Simulation summary

Calculations on Al at the Σ13 (510)[001] symmetric tilt grain boundary in bcc Mo (1.32 solute atoms per nm²) with DFT (PBEsol) (remark: the same calculation in r2SCAN missed its lab check) yield a segregation energy from its most stable site in bulk Mo (negative if bound) (most stable site) of -0.25 eV.